{"compound": "SrAg2In", "space_group": "Pmma", "method": "r2SCAN", "density [g/cm³]": 6.93, "energy above competing phases [meV/atom]": 34, "cohesive energy [eV/atom]": 2.81, "states at Fermi level [per eV per atom]": 0.43}
{"compound": "LiY3SiSe6S", "space_group": "P63", "method": "r2SCAN+rVV10, for one domain at 0 K", "size of the longitudinal piezoelectric coefficient d along c [pC/N]": 102.7}
{"compound": "Hg2CdCl4", "space_group": "C2/m", "method": "the Bethe-Salpeter equation (on r2SCAN's bands)", "binding energy of the lowest singlet exciton by the Bethe-Salpeter equation [eV]": 0.705, "height of the first bright exciton above the lowest singlet [meV]": 0.000, "separation of the lowest singlet from the first that isn't dark [meV]": 0.000, "total oscillator strength of the first bright exciton [per nm³]": 4.86, "best-polarised oscillator strength of the first bright exciton [per nm³]": 14.6, "height of the lowest singlet exciton above the lowest triplet [meV]": 457.6}
{"compound": "Mg3Al2N4", "space_group": "P-3m1", "method": "r2SCAN", "magnetic moment [μB/atom]": 0.00}
{"compound": "RbNbCl6", "space_group": "F-43m", "method": "r2SCAN+rVV10", "computed least direct gap [eV]": 2.39}
{"compound": "BaRhCd2F", "space_group": "I4/mmm", "system": "wavelength: 633, thickness: 10", "method": "r2SCAN", "least plasma energy over polarisations [eV]": 0.69, "reflectance at 633 nm [%]": 53, "plasmonic quality −ε1/ε2 at 633 nm": 0.33, "lightness L*": 76, "redness a*": 3, "yellowness b*": 10}
{"compound": "Be(N3)Br", "space_group": "P21/c", "method": "r2SCAN+rVV10", "magnetic moment [μB/atom]": 0.00}
{"compound": "RbBa3As2H", "space_group": "Imm2", "method": "r2SCAN", "magnetic moment [μB/atom]": 0.00}
{"compound": "Li2MgSnSe4", "space_group": "Pmn21", "method": "r2SCAN+rVV10", "density [g/cm³]": 3.87, "energy above competing phases [meV/atom]": -8, "cohesive energy [eV/atom]": 3.50, "experiment": "Li2MgSnSe4 (orthorhombic): density 3.867 g/cm³ (calculated from X-ray cell)"}
{"compound": "CsCu3S3", "space_group": "P-62m", "system": "wavelength: 633, thickness: 10", "method": "PBE, for the best-conducting or the mean polarisation", "energy of the lowest plasmon for the best-conducting or the mean polarisation [eV]": 2.32, "photon energy at which transitions between bands give an ε2 of 1 for the best-conducting or the mean polarisation [eV]": 0.43}
{"compound": "KNiSe2", "space_group": "R-3m", "method": "r2SCAN", "remark": "the magnetic order is undecided", "largest atomic moment [μB]": 0.91, "magnetisation [T]": 0.00, "size of the spin polarisation at Fermi level [%]": 0.0, "lead of parallel spins over the best other order [meV per magnetic atom]": 0.0}
{"compound": "RbPb4CuTe5", "space_group": "I-4", "method": "r2SCAN", "formation energy [eV/atom]": -0.52}
{"compound": "ScNi4In", "space_group": "F-43m", "method": "r2SCAN", "density [g/cm³]": 8.22, "energy above competing phases [meV/atom]": -54, "cohesive energy [eV/atom]": 4.56, "states at Fermi level [per eV per atom]": 0.74}
{"compound": "PbZn5P2Br6", "space_group": "Pm", "method": "HSE06 with spin-orbit coupling", "share of the conduction edge's spins on one axis in HSE06 [%]": 66, "spin splitting at the conduction edge in HSE06 [meV]": 102, "Rashba coefficient of the conduction edge in HSE06 [eV Å]": 0.57, "overall share of the conduction edge's spins on one axis in HSE06 [%]": 54}
{"compound": "TiAl2", "space_group": "I41/amd", "method": "r2SCAN", "phonon-limited resistivity at 300 K along the best direction in r2SCAN [μΩ cm]": 14.23, "ratio of the highest to the lowest resistivity by direction in r2SCAN": 1.86, "phonon-limited resistivity at 77 K by Ziman's formula in r2SCAN [μΩ cm]": 1.33, "rise of the phonon-limited resistivity with temperature at 300 K in r2SCAN [% per K]": 0.408, "Drude lifetime of the electrons at 300 K in r2SCAN [fs]": 25.4, "plasma energy in r2SCAN [eV]": 3.39}
{"compound": "ScH", "space_group": "P4/nmm", "method": "vdW-DF3-opt2", "formation energy [eV/atom]": -0.50}
{"compound": "TaSeS", "space_group": "P63mc", "system": "wavelength: 633, thickness: 200", "method": "r2SCAN", "yellowness b*": -4, "chroma C*": 6, "share of sunlight that a flat surface absorbs [%]": 65, "transmittance of daylight through a film 200 nm thick [%]": 2, "width of the hyperbolic range of photon energy [eV]": 0.40, "contrast of the reflectance between polarisations at 633 nm [points]": 1}
{"compound": "LiPtH2", "space_group": "P4/mmm", "method": "PBEsol", "phonon-limited resistivity at 300 K along the best direction [μΩ cm]": 4.21, "ratio of the highest to the lowest resistivity by direction": 2.71, "phonon-limited resistivity at 77 K by Ziman's formula [μΩ cm]": 0.30, "rise of the phonon-limited resistivity with temperature at 300 K [% per K]": 0.524, "Drude lifetime of the electrons at 300 K [fs]": 14.6, "plasma energy in PBEsol [eV]": 7.92}
{"compound": "RbSnF3", "space_group": "R3c", "method": "r2SCAN", "electronic permittivity": 2.47, "lowest optical vibration at Γ [cm⁻¹]": 63, "highest vibration at Γ, with the longitudinal shift [cm⁻¹]": 481, "mean frequency of the polar vibrations [cm⁻¹]": 131}
{"compound": "SrNi2P2", "space_group": "P4/mmm", "method": "r2SCAN", "volume [Å³/atom]": 16.7}
{"compound": "ScZrRhZn", "space_group": "F-43m", "method": "PBEsol", "formation energy [eV/atom]": -0.56}
{"compound": "K2(ClF4)(HF2)", "space_group": "P21/c", "method": "HSE06", "remark": "without LO-TO splitting", "highest zone-center phonon [cm-1]": 1455}
{"compound": "YAgBi2", "space_group": "P4/nmm", "method": "isotropic Eliashberg theory in PBEsol", "superconducting temperature by isotropic Eliashberg theory [K]": 0.0}
{"compound": "Ge5H2I2", "space_group": "P-3m1", "method": "r2SCAN+D4", "volume [Å³/atom]": 24.4}
{"compound": "BaSn", "space_group": "Pm-3m", "method": "r2SCAN+rVV10, for the best-conducting or the mean polarisation", "energy of the lowest plasmon for the best-conducting or the mean polarisation [eV]": 9.48}
{"compound": "Ho2MgGe2", "space_group": "P4/mbm", "system": "element: Mg", "method": "r2SCAN", "mean screening shift of Mg 2p3/2 [eV]": 0.34}
{"compound": "Sr2AlVO6", "space_group": "Fm-3m", "method": "r2SCAN", "magnetic moment [μB/atom]": 0.00}
{"compound": "NiBi6I", "space_group": "C2/m", "method": "r2SCAN+rVV10", "density [g/cm³]": 8.90, "energy above competing phases [meV/atom]": 57, "cohesive energy [eV/atom]": 2.74, "states at Fermi level [per eV per atom]": 0.30}
{"compound": "CsHBr2", "space_group": "Cmce", "method": "r2SCAN+rVV10", "magnetic moment [μB/atom]": 0.00}
{"compound": "TiSe3", "space_group": "P21/m", "method": "r2SCAN+rVV10", "electron effective mass [m_e]": 0.48}
{"compound": "KNb3O7", "space_group": "I-4m2", "method": "r2SCAN", "volume [Å³/atom]": 12.3}
{"compound": "Mg2Ti3B2O4", "space_group": "R-3m", "method": "HSE06", "density [g/cm³]": 4.52}